At the DFT (r2SCAN) level, a random hcp Ru0.833Ir0.167 alloy shows a mean Bader charge of Ir of -0.35 e and a mean Bader charge of Ru of 0.07 e.